First-principles data

We ran PBEsol on r2SCAN+rVV10 geometries on a free-standing (110) film of 6 cation layers cut from tetragonal (P42/nmc) HfO2 (indexed on a 3.6 × 3.6 × 5.2 Å cell, in-plane lattice relaxed, with areas as cut, bare, held to its symmetry) (remark: not checked against measurements; keeps its phase only while its symmetry is held) and found that its surface energy σ (mean of both faces) is 1.83 J/m², its energy difference E − E_m (m: bulk monoclinic P21/c phase) is 629.7 meV per cation and its magnitude of the vacuum potential step across the slab is 0.00 eV.
When an F atom (bonded to C; one of 3 alike) of intact adsorbed CF3 on adsorbate-free Ir (111) facet (adsorbed at an areal density of 0.98/nm²) is calculated with PBEsol ΔSCF on r2SCAN+rVV10 geometries (remark: its lab check passed, but had no case like this), the fluorine 1s electron binding energy below the Fermi level after calibration against a single experimental peak is 685.57 eV.
When the reaction Ti(N(CH3)2)2(CH3)Cl* → Ti(N(CH3)2)2Cl* + CH3* on Al-terminated γ-TiAl(110) is calculated with r2SCAN+rVV10//rev-vdW-DF2 (remark: the same calculation in rev-vdW-DF2 missed its lab check; the slab's lower magnetic state isn't used), the E_TS − E_IS, with the adsorbed reactant as initial state is 0.65 eV.
When a Zn atom (bonded to 4 O; 3.95 Å from the defect) at interstitial H (charge -1; as a hydroxyl; nearest metals Zn at 2.5 Å, Zn at 2.6 Å, Zn at 2.7 Å, In at 2.8 Å and Zn at 3.0 Å) in amorphous InZnO_x (In/Zn = 1/1) is calculated with LAK on r2SCAN geometries (remark: such values missed their lab check; a learned potential made the glass; it may ionize in a larger cell; metals trap two of the electrons, and in HSE06 such forms are almost never as stable as charge +1; includes a lasting rearrangement of the glass), the ⁶⁷Zn quadrupolar coupling constant C_Q is -26.2 MHz.